Calculated properties

| Formula | Symmetry | Functional | Remark | E_form [eV/atom] |
|---|---|---|---|---|
| Al4GaP5 | Cm | WC | doubtful: it includes the strain energy of another functional's geometry | -0.56 |